Computed values

Compound, Space group, Case, Theory, Conduction band minimum below the vacuum level [eV]
Al4AsP2Sb(11-20), "R3m, No. 160", 8.1 Å thick layer, DFT-PBE, 4.22